Simulation summary

According to DFT-LDA, Ti3Cr2 (R-3m) (remark: without LO-TO splitting) has a highest Γ-point phonon frequency of 293 cm^-1.